Simulation summary

crystal & case & theory & remark & energy relative to 0.5 perovskite SrHfO3 + 0.5 perovskite SrSnO3 [meV per formula unit] \\
\hline
perovskite SrHfO3 with 4 Sn for Hf in 8 formula units & one quasi-random cell, stress-free & LDA & not checked against measurements & -38.1 \\